First-principles data

## thallium (0001) bonded to zircon-structured yttrium orthovanadate (100)
r2SCAN+rVV10 with HSE06 band edges results
barrier height Φ<sub>Bn</sub>: 0.252 eV

## ScAuSn (110)/boron phosphide (110)
r2SCAN+rVV10 results
work of separation: 1.91 J m-2
shortest interfacial contact distance: 2.42 Å
dipole potential step across the interface: -1.09 eV

## Ni<sub>2</sub>In<sub>3</sub> (0001)/gold (111)
r2SCAN+rVV10 results
work of separation: 2.10 J m-2
shortest interfacial contact distance: 2.63 Å
ΔΦ (film relative to the substrate): -0.814 eV

## P4/nmm CaHI(001) on R-3 CaSnO3(10-14), fit 2
r2SCAN+rVV10 results
work of separation: 0.284 J m-2
shortest interfacial contact distance: 3.06 Å
dipole potential step across the interface: -0.356 eV

## I4mm Pb2ZrTiO6(100) [perovskite (110)] on I-42d ZnCN2(100)
r2SCAN+rVV10 with HSE06 band edges results
VBM of the film relative to the substrate: 1.11 eV

## niobium gallium carbide (0001)/titanium carbide (100)
r2SCAN+rVV10 results
work of separation: 4.28 J m-2
shortest interfacial contact distance: 2.23 Å
ΔΦ (film relative to the substrate): 0.226 eV

## nickel monosilicide (111)/barium fluoride (111)
r2SCAN+rVV10 results
shortest interfacial contact distance: 1.96 Å
dipole potential step across the interface: 1.03 eV

## hexagonal silicon nitride (0001)/argon (111)
r2SCAN+rVV10 with HSE06 band edges results
VBM of the film relative to the substrate: 4.41 eV
CBM of the film relative to the substrate: -0.209 eV

## chromia (0001)/cubic cadmium sulfide (111)A
r2SCAN+rVV10 with HSE06 band edges results
VBM of the film relative to the substrate: -0.266 eV
CBM of the film relative to the substrate: 2.17 eV

## LaCd (110)/copper cadmium germanium selenide (001)
r2SCAN+rVV10 results
shortest interfacial contact distance: 2.70 Å
dipole potential step across the interface: -1.48 eV

## ScAlN<sub>2</sub> (100) [wurtzite (11-20)]/calcium carbonate (10-11)
r2SCAN+rVV10 results
work of separation: 1.28 J m-2
shortest interfacial contact distance: 1.89 Å
dipole potential step across the interface: 1.56 eV

## P63/mmc Zr(0001) on R-3m NaLuS2(10-14)
r2SCAN+rVV10 results
shortest interfacial contact distance: 2.67 Å
dipole potential step across the interface: 1.58 eV

## tungsten disilicide (001)/strontium oxide (100) Schottky contact
r2SCAN+rVV10 with HSE06 band edges results
remark: this method failed a lab check: a barrier's change between two metals on one substrate
barrier height Φ<sub>Bn</sub>: 1.68 eV
barrier height Φ<sub>Bp</sub>: 3.10 eV

## α-W (111)/BaO<sub>2</sub>H<sub>2</sub> (10-1)
r2SCAN+rVV10 results
shortest interfacial contact distance: 1.78 Å
dipole potential step across the interface: 2.36 eV

## LaGa<sub>2</sub> (0001)/aluminum (111)
r2SCAN+rVV10 results
work of separation: 2.13 J m-2
shortest interfacial contact distance: 3.09 Å
ΔΦ (film relative to the substrate): -0.695 eV

## Im-3m Nb(100) on P4/nmm NdOBr(001)
r2SCAN+rVV10 results
remark: this method failed a lab check: work of separation
work of separation: 0.630 J m-2

## aluminum (111)/tellurium trioxide (0001) Schottky contact
r2SCAN+rVV10 with HSE06 band edges results
remark: this method failed a lab check: a barrier's change between two metals on one substrate
barrier height Φ<sub>Bn</sub>: -0.307 eV
barrier height Φ<sub>Bp</sub>: 3.45 eV

## P4mm BaTiO3(210) on P63/mmc LiO(10-10)
r2SCAN+rVV10 results
work of separation: 1.12 J m-2
shortest interfacial contact distance: 1.79 Å

## Cmcm TiSi2(021) on Pm-3n Nb3Te(110)
r2SCAN+rVV10 results
work of separation: 4.61 J m-2
shortest interfacial contact distance: 2.46 Å
ΔΦ (film relative to the substrate): 1.19 eV

## Zr<sub>6</sub>N<sub>5</sub> (C2/m)
r2SCAN results
exothermicity of the reaction with Mg(s): 0.00 eV per Mg atom
first-stage gravimetric Mg uptake capacity: 0.0 %

## Fm-3m DyH2(110) on F-43m CdS(110)
r2SCAN+rVV10 results
shortest interfacial contact distance: 2.57 Å
dipole potential step across the interface: -3.03 eV

## yttrium/gallium antimonide (110) stack
r2SCAN results
interfacial energy: -2.79 J m-2

## orthorhombic Ba<sub>2</sub>SiO<sub>4</sub>
HSE06 with spin-orbit coupling where it matters, at 300 K results
m*<sub>DOS</sub>,e (HSE06): 0.73 m_0

## platinum silicide (011)/lithium (110)
r2SCAN+rVV10 results
work of separation: 2.28 J m-2
shortest interfacial contact distance: 2.47 Å
ΔΦ (film relative to the substrate): 1.75 eV

## molybdenum diselenide/molybdenum ditelluride vdW heterojunction
r2SCAN+rVV10 results
binding energy per unit area: 17.3 meV/Å^2
interlayer distance d: 3.70 Å
interlayer dipole step: 0.0883 eV

## R-3m Bi2Te2S(0001) on R-3m SnSb2Te4(0001)
r2SCAN+rVV10 results
work of separation: 0.317 J m-2
shortest interfacial contact distance: 3.88 Å
dipole potential step across the interface: 0.0469 eV

## magnesium ditelluride (110)/sodium chloride (110), fit 2
r2SCAN+rVV10 results
work of separation: 0.389 J m-2
shortest interfacial contact distance: 2.42 Å
dipole potential step across the interface: 1.51 eV

## Mo(110) on YAlO3(100) (orthorhombic perovskite structure)
r2SCAN+rVV10 with HSE06 band edges results
barrier height Φ<sub>Bn</sub>: 2.99 eV

## P63/mmc AuSn(10-11) on I41/a ZrGeO4(112)
r2SCAN+rVV10 results
remark: this method failed a lab check: work of separation
work of separation: 1.16 J m-2

## lanthanum monotelluride (100)/tin telluride (100)
r2SCAN+rVV10 results
shortest interfacial contact distance: 3.35 Å
dipole potential step across the interface: -0.794 eV

## nickel(II) sulfide (11-20)/bismuth oxyselenide (101)
r2SCAN+rVV10 results
shortest interfacial contact distance: 1.93 Å

## tungsten trioxide (001)/silicon (110), fit 3
r2SCAN+rVV10 with HSE06 band edges results
VBM of the film relative to the substrate: -1.66 eV
CBM of the film relative to the substrate: -1.11 eV